Calculated properties

According to transition-state theory on optB88-vdW//r²SCAN+rVV10, the reaction Ru(dmpd)2 → C14H21Ru* + H* (by C-H scission; Ru(dmpd)2 = bis(2,4-dimethylpentadienyl)ruthenium) at a full inhibitor layer of butanethiol (bound by BuSH → C4H9S* + ½ H2; 6.1 per nm²) on bare Cu(111) (1.48 nm² cell, gas at 10 Pa) (remark: not checked against measurements; a surface atom is drawn up, over an unknown barrier; from a constrained structure, not a true saddle; the final products' energy is unknown; with estimated vibrations) has a log10(r$_{net}$ / s⁻¹) per site at 150 °C, competing reactions neglected of -50.1, a log10(r$_{net}$ / s⁻¹) per site at 250 °C, competing reactions neglected of -40.7 and a log10(r$_{net}$ / s⁻¹) per site at 350 °C, competing reactions neglected of -34.2.
According to HSE06-D3(BJ)//r²SCAN+rVV10, the reaction O-[C3H9Si]* + Hf(NMe2)4 → O-Hf(NMe2)3* + [C3H9Si]NMe2 (Hf(NMe2)4 = tetrakis(dimethylamido)hafnium) at a full inhibitor layer of (dimethylamino)trimethylsilane (bound by SiMe3(NMe2) + H* → SiC3H9* + C2H7N; 3.1 per nm²) on hydroxylated monoclinic HfO2(-111), with 2.3 terminal OH and 2.3 bridging OH per nm² (1.31 nm² cell) (remark: not checked against measurements; from a constrained structure, not a true saddle) has an E$_{TS}$ − E(separated reactants) of 2.79 eV and a transition-state energy relative to the adsorbed state of 3.54 eV.